the sublimation 1/2 Zn2(C5Me5)2(s) → ZnC10H15(g) (molecular crystal, space group P-1, 2 formula units per primitive cell) was studied in r2SCAN-D4//rev-vdW-DF2 (remark: the same calculation in rev-vdW-DF2 missed its lab check on differences between like compounds), where its energy of sublimation in the static-lattice approximation equals 210.5 kJ/mol and its sublimation enthalpy ΔH_sub at 298 K equals 204.7 kJ/mol. solid In(tBu)3 (molecular crystal, space group P21/c, 4 formula units per primitive cell) was studied in r2SCAN+rVV10//rev-vdW-DF2 (remark: the same calculation in rev-vdW-DF2 missed its lab check on differences between like compounds), where its energy of sublimation in the static-lattice approximation equals 100.5 kJ/mol and its subl. enthalpy (298 K, ΔE_static − 2RT approximation) equals 95.5 kJ/mol. Within r2SCAN+rVV10//rev-vdW-DF2, solid W(C4H7)(C5H5)(CO)2 (C4H7 has SMILES C=C([CH2-])C) (molecular crystal, space group P21/c, 4 formula units per primitive cell, hypothetical packing copied from the Cr analogue) (remark: the same calculation in rev-vdW-DF2 missed its lab check on differences between like compounds) is found to have an energy of sublimation in the static-lattice approximation of 111.6 kJ/mol and a subl. enthalpy (298 K, ΔE_static − 2RT approximation) of 106.6 kJ/mol. solid Ga(C9H15N2)(Me)2 (C9H15N2 has SMILES CC(C)(C)NCc1ccc[n-]1) (molecular crystal, space group P21/c, 4 formula units per primitive cell, hypothetical packing copied from the Al analogue) was studied in rev-vdW-DF2 (remark: this method missed its lab check on differences between like compounds; this functional's sublimation energies depend on the pseudopotentials), where its energy of sublimation in the static-lattice approximation equals 115.6 kJ/mol, its subl. enthalpy (298 K, ΔE_static − 2RT approximation) equals 110.7 kJ/mol, its energy cost of breaking up the lattice into free molecules without geometry relaxation equals 126.4 kJ/mol and its monomer relaxation energy E(optimized) − E(crystal geometry) equals -10.8 kJ/mol. the solid-to-gas conversion of 1/2 Al₂(NiPr₂)₂H₄ into AlC₆H₁₆N (molecular crystal, space group C2/c, 2 formula units per primitive cell) was studied in r2SCAN-D4//rev-vdW-DF2 (remark: the same calculation in rev-vdW-DF2 missed its lab check on differences between like compounds), where its energy of sublimation in the static-lattice approximation equals 151.6 kJ/mol and its sublimation enthalpy ΔH_sub at 298 K equals 144.7 kJ/mol. Within rev-vdW-DF2, the solid-to-gas transition of PbBr₂ (chain structure, space group Pnma, 4 formula units per primitive cell) (remark: this method missed its lab check on differences between like compounds; this functional's sublimation energies depend on the pseudopotentials) is found to have an energy of sublimation in the static-lattice approximation of 178.5 kJ/mol and a sublimation enthalpy ΔH_sub at 298 K of 173.6 kJ/mol. the sublimation 1/2 Ga2(C7H8NO)2(Me)4(s) → GaC9H14NO(g) (C7H8NO has SMILES CC([O-])c1ccccn1) (molecular crystal, space group P2/c, 2 formula units per primitive cell) was studied in r2SCAN-D4//rev-vdW-DF2 (remark: the same calculation in rev-vdW-DF2 missed its lab check on differences between like compounds), where its energy of sublimation in the static-lattice approximation equals 120.4 kJ/mol and its subl. enthalpy (298 K, ΔE_static − 2RT approximation) equals 115.4 kJ/mol. the solid-to-gas transition of MoOF₄ (chain structure, space group P21/c, 8 formula units per primitive cell) was studied in PBE0-D4//rev-vdW-DF2 (remark: the same calculation in rev-vdW-DF2 missed its lab check on differences between like compounds), where its energy of sublimation in the static-lattice approximation equals 65.4 kJ/mol, its sublimation enthalpy ΔH_sub at 298 K equals 60.7 kJ/mol and its D4 London dispersion contribution to the sublimation energy (no vibrations) equals 41.5 kJ/mol. the sublimation 1/2 Zn2(C10H14NO)2(Et)2(s) → ZnC12H19NO(g) (C10H14NO has SMILES Cc1cccc(CC(C)(C)[O-])n1) (molecular crystal, space group P1, 1 formula unit per primitive cell) was studied in r2SCAN+rVV10//rev-vdW-DF2 (remark: the same calculation in rev-vdW-DF2 missed its lab check on differences between like compounds), where its energy of sublimation in the static-lattice approximation equals 173.9 kJ/mol and its subl. enthalpy (298 K, ΔE_static − 2RT approximation) equals 168.9 kJ/mol. Within PBE0-D4//rev-vdW-DF2, solid C2H4Cl6Ge2 (SMILES [Cl][Ge]([Cl])([Cl])[CH2][CH2][Ge]([Cl])([Cl])[Cl]) (molecular crystal, space group P21/c, 2 formula units per primitive cell, hypothetical packing copied from the Si analogue) (remark: the same calculation in rev-vdW-DF2 missed its lab check on differences between like compounds) is found to have an energy of sublimation in the static-lattice approximation of 92.6 kJ/mol, a sublimation enthalpy ΔH_sub at 298 K of 88.1 kJ/mol and a D4 London dispersion contribution to the sublimation energy (no vibrations) of 103.1 kJ/mol. Within r2SCAN+rVV10//rev-vdW-DF2, solid Zr(C5H4SiMe3)(C7H7) (C5H4SiMe3 has SMILES C[Si](C)(C)c1cc[cH-]c1, C7H7 has SMILES C1=CC=C[CH-]C=C1) (molecular crystal, space group P21/c, 4 formula units per primitive cell) (remark: the same calculation in rev-vdW-DF2 missed its lab check on differences between like compounds) is found to have an energy of sublimation in the static-lattice approximation of 122.4 kJ/mol and a sublimation enthalpy ΔH_sub at 298 K of 116.9 kJ/mol. Within r2SCAN+rVV10//rev-vdW-DF2, the sublimation of 2 ZnCl₂(s) to Zn₂Cl₄(g) (framework structure, space group P21/c, 12 formula units per primitive cell) (remark: the same calculation in rev-vdW-DF2 missed its lab check on differences between like compounds) is found to have an energy of sublimation in the static-lattice approximation of 216.3 kJ/mol and a sublimation enthalpy ΔH_sub at 298 K of 211.4 kJ/mol. Within rev-vdW-DF2, solid Ga(C8H14NO)(NMe2)2 (C8H14NO has SMILES CC([O-])=CC(C)=NC(C)C) (molecular crystal, space group P21/c, 4 formula units per primitive cell) (remark: this method missed its lab check on differences between like compounds; this functional's sublimation energies depend on the pseudopotentials) is found to have an energy of sublimation in the static-lattice approximation of 121.7 kJ/mol, a subl. enthalpy (298 K, ΔE_static − 2RT approximation) of 116.8 kJ/mol, an energy cost of breaking up the lattice into free molecules without geometry relaxation of 128.3 kJ/mol and a monomer relaxation energy E(optimized) − E(crystal geometry) of -6.6 kJ/mol. Within r2SCAN+rVV10//rev-vdW-DF2, solid Ru(C5H4Me)2 (molecular crystal, space group P21/c, 4 formula units per primitive cell, hypothetical packing copied from the Fe analogue) (remark: the same calculation in rev-vdW-DF2 missed its lab check on differences between like compounds) is found to have an energy of sublimation in the static-lattice approximation of 99.0 kJ/mol and a sublimation enthalpy ΔH_sub at 298 K of 94.0 kJ/mol. solid W(C12H18)(CO)3 (C12H18 has SMILES Cc1c(C)c(C)c(C)c(C)c1C) (molecular crystal, space group Pbca, 8 formula units per primitive cell, hypothetical packing copied from the Cr analogue) was studied in PBE0-D4//rev-vdW-DF2 (remark: the same calculation in rev-vdW-DF2 missed its lab check on differences between like compounds), where its energy of sublimation in the static-lattice approximation equals 119.0 kJ/mol, its subl. enthalpy (298 K, ΔE_static − 2RT approximation) equals 114.0 kJ/mol and its D4 London dispersion contribution to the sublimation energy (no vibrations) equals 109.2 kJ/mol. Within rev-vdW-DF2, the sublimation In2(C2H7N2)2(Me)4(s) → In2(C2H7N2)2(Me)4(g) (C2H7N2 has SMILES CN(C)[NH-]) (molecular crystal, space group P-1, 1 formula unit per primitive cell, hypothetical packing copied from the Ga analogue) (remark: this method missed its lab check on differences between like compounds; the real compound may be bridged, and far less volatile; this functional's sublimation energies depend on the pseudopotentials) is found to have an energy of sublimation in the static-lattice approximation of 102.5 kJ/mol, a sublimation enthalpy ΔH_sub at 298 K of 96.5 kJ/mol, an energy cost of breaking up the lattice into free molecules without geometry relaxation of 107.7 kJ/mol and a monomer relaxation energy E(optimized) − E(crystal geometry) of -5.2 kJ/mol. solid Ti(C9H7)(NMe2)Cl2 (C9H7 has SMILES c1cc[c-]2cccc2c1) (molecular crystal, space group P212121, 4 formula units per primitive cell) was studied in rev-vdW-DF2 (remark: this method missed its lab check on differences between like compounds; this functional's sublimation energies depend on the pseudopotentials), where its energy of sublimation in the static-lattice approximation equals 119.0 kJ/mol, its subl. enthalpy (298 K, ΔE_static − 2RT approximation) equals 114.0 kJ/mol, its energy cost of breaking up the lattice into free molecules without geometry relaxation equals 121.8 kJ/mol and its monomer relaxation energy E(optimized) − E(crystal geometry) equals -2.8 kJ/mol. Within rev-vdW-DF2, solid Ti(C7H10FSi)Cl3 (C7H10FSi has SMILES C[Si](C)(F)[c-]1cccc1) (molecular crystal, space group P-1, 4 formula units per primitive cell) (remark: this method missed its lab check on differences between like compounds; this functional's sublimation energies depend on the pseudopotentials) is found to have an energy of sublimation in the static-lattice approximation of 108.0 kJ/mol, a subl. enthalpy (298 K, ΔE_static − 2RT approximation) of 103.0 kJ/mol, an energy cost of breaking up the lattice into free molecules without geometry relaxation of 118.6 kJ/mol and a monomer relaxation energy E(optimized) − E(crystal geometry) of -10.6 kJ/mol. Within rev-vdW-DF2, solid Cr(CH2SiMe3)4 (CH2SiMe3 has SMILES C[Si](C)(C)[CH2-]) (molecular crystal, space group C2/c, 2 formula units per primitive cell, an ordered model of a disordered crystal) (remark: this method missed its lab check on differences between like compounds; this functional's sublimation energies depend on the pseudopotentials) is found to have an energy of sublimation in the static-lattice approximation of 110.1 kJ/mol, a subl. enthalpy (298 K, ΔE_static − 2RT approximation) of 105.1 kJ/mol, an energy cost of breaking up the lattice into free molecules without geometry relaxation of 136.3 kJ/mol and a monomer relaxation energy E(optimized) − E(crystal geometry) of -26.2 kJ/mol. Within r2SCAN-D4//rev-vdW-DF2, the sublimation In2(C8H18As)2(Et)4(s) → In2(C8H18As)2(Et)4(g) (C8H18As has SMILES CC(C)(C)[As-]C(C)(C)C) (molecular crystal, space group P2/c, 2 formula units per primitive cell) (remark: the same calculation in rev-vdW-DF2 missed its lab check on differences between like compounds) is found to have an energy of sublimation in the static-lattice approximation of 137.7 kJ/mol, a subl. enthalpy (298 K, ΔE_static − 2RT approximation) of 132.7 kJ/mol and a D4 London dispersion contribution to the sublimation energy (no vibrations) of 99.2 kJ/mol. the sublimation Ga2(tBu)4(C2H6NO)2(s) → Ga2(tBu)4(C2H6NO)2(g) (C2H6NO has SMILES CN(C)[O-]) (molecular crystal, space group P-1, 2 formula units per primitive cell) was studied in rev-vdW-DF2 (remark: this method missed its lab check on differences between like compounds; this functional's sublimation energies depend on the pseudopotentials), where its energy of sublimation in the static-lattice approximation equals 146.9 kJ/mol, its subl. enthalpy (298 K, ΔE_static − 2RT approximation) equals 141.9 kJ/mol, its energy cost of breaking up the lattice into free molecules without geometry relaxation equals 149.4 kJ/mol and its monomer relaxation energy E(optimized) − E(crystal geometry) equals -2.5 kJ/mol. solid Cr(C5H4Me)2 (molecular crystal, space group P21/c, 4 formula units per primitive cell) was studied in r2SCAN-D4//rev-vdW-DF2 (remark: the same calculation in rev-vdW-DF2 missed its lab check on differences between like compounds), where its energy of sublimation in the static-lattice approximation equals 85.3 kJ/mol, its subl. enthalpy (298 K, ΔE_static − 2RT approximation) equals 80.4 kJ/mol and its D4 London dispersion contribution to the sublimation energy (no vibrations) equals 53.4 kJ/mol. Within PBE0-D4//rev-vdW-DF2, solid Ga(py)I3 (molecular crystal, space group P-1, 2 formula units per primitive cell) (remark: the same calculation in rev-vdW-DF2 missed its lab check on differences between like compounds) is found to have an energy of sublimation in the static-lattice approximation of 134.1 kJ/mol, a sublimation enthalpy ΔH_sub at 298 K of 128.9 kJ/mol and a D4 London dispersion contribution to the sublimation energy (no vibrations) of 117.6 kJ/mol. Within r2SCAN-D4//rev-vdW-DF2, solid ZrBr4 (molecular crystal, space group Pa-3, 8 formula units per primitive cell, hypothetical packing copied from the Ti analogue) (remark: the same calculation in rev-vdW-DF2 missed its lab check on differences between like compounds; the real compound may be bridged, and far less volatile) is found to have an energy of sublimation in the static-lattice approximation of 52.8 kJ/mol, a sublimation enthalpy ΔH_sub at 298 K of 47.8 kJ/mol and a D4 London dispersion contribution to the sublimation energy (no vibrations) of 33.7 kJ/mol. solid Mo(C10H16Si)(CO)3 (C10H16Si has SMILES Cc1ccc([Si](C)(C)C)cc1) (molecular crystal, space group P21/c, 4 formula units per primitive cell, hypothetical packing copied from the Cr analogue) was studied in rev-vdW-DF2 (remark: this method missed its lab check on differences between like compounds; this functional's sublimation energies depend on the pseudopotentials), where its energy of sublimation in the static-lattice approximation equals 122.9 kJ/mol, its subl. enthalpy (298 K, ΔE_static − 2RT approximation) equals 118.0 kJ/mol, its energy cost of breaking up the lattice into free molecules without geometry relaxation equals 126.8 kJ/mol and its monomer relaxation energy E(optimized) − E(crystal geometry) equals -3.9 kJ/mol. solid Al2(C8H5F3NO)2(OtBu)4 (C8H5F3NO has SMILES [O-]C(=Cc1ccccn1)C(F)(F)F) (molecular crystal, space group P21/c, 4 formula units per primitive cell) was studied in PBE0-D4//rev-vdW-DF2 (remark: the same calculation in rev-vdW-DF2 missed its lab check on differences between like compounds), where its energy of sublimation in the static-lattice approximation equals 139.4 kJ/mol, its subl. enthalpy (298 K, ΔE_static − 2RT approximation) equals 134.4 kJ/mol and its D4 London dispersion contribution to the sublimation energy (no vibrations) equals 156.4 kJ/mol. solid C3H12BN (SMILES [BH3-][N+](C)(C)C) (molecular crystal, space group R3m, 1 formula unit per primitive cell) was studied in r2SCAN-D4//rev-vdW-DF2 (remark: the same calculation in rev-vdW-DF2 missed its lab check on differences between like compounds), where its energy of sublimation in the static-lattice approximation equals 68.2 kJ/mol, its sublimation enthalpy ΔH_sub at 298 K equals 62.5 kJ/mol and its D4 London dispersion contribution to the sublimation energy (no vibrations) equals 26.2 kJ/mol. Within r2SCAN-D4//rev-vdW-DF2, solid Sn(PMe3)2Cl4 (molecular crystal, space group P21/c, 2 formula units per primitive cell) (remark: the same calculation in rev-vdW-DF2 missed its lab check on differences between like compounds) is found to have an energy of sublimation in the static-lattice approximation of 143.2 kJ/mol, a sublimation enthalpy ΔH_sub at 298 K of 137.9 kJ/mol and a D4 London dispersion contribution to the sublimation energy (no vibrations) of 67.7 kJ/mol. the sublimation 1/2 Cu2(iPr-amd)2(s) → CuC8H17N2(g) (molecular crystal, space group C2/c, 4 formula units per primitive cell) was studied in r2SCAN+rVV10//rev-vdW-DF2 (remark: the same calculation in rev-vdW-DF2 missed its lab check on differences between like compounds), where its energy of sublimation in the static-lattice approximation equals 312.4 kJ/mol and its sublimation enthalpy ΔH_sub at 298 K equals 304.6 kJ/mol. Within rev-vdW-DF2, solid Co(C6H10O)(C5H5) (C6H10O has SMILES C=CCOCC=C) (molecular crystal, space group P21/c, 4 formula units per primitive cell) (remark: this method missed its lab check on differences between like compounds; this functional's sublimation energies depend on the pseudopotentials) is found to have an energy of sublimation in the static-lattice approximation of 100.8 kJ/mol, a subl. enthalpy (298 K, ΔE_static − 2RT approximation) of 95.9 kJ/mol, an energy cost of breaking up the lattice into free molecules without geometry relaxation of 101.7 kJ/mol and a monomer relaxation energy E(optimized) − E(crystal geometry) of -0.8 kJ/mol. Within r2SCAN+rVV10//rev-vdW-DF2, solid Al(thf)Br3 (molecular crystal, space group P21, an ordered model of a disordered crystal) (remark: the same calculation in rev-vdW-DF2 missed its lab check on differences between like compounds) is found to have an energy of sublimation in the static-lattice approximation of 105.8 kJ/mol and a sublimation enthalpy ΔH_sub at 298 K of 101.8 kJ/mol. the sublimation 1/3 Al3(C4H9O)3Cl6(s) → AlC4Cl2H9O(g) (C4H9O has SMILES CCCC[O-]) (molecular crystal, space group P-1, 4 formula units per primitive cell, an ordered model of a disordered crystal) was studied in rev-vdW-DF2 (remark: this method missed its lab check on differences between like compounds; this functional's sublimation energies depend on the pseudopotentials), where its energy of sublimation in the static-lattice approximation equals 214.8 kJ/mol and its subl. enthalpy (298 K, ΔE_static − 2RT approximation) equals 209.9 kJ/mol.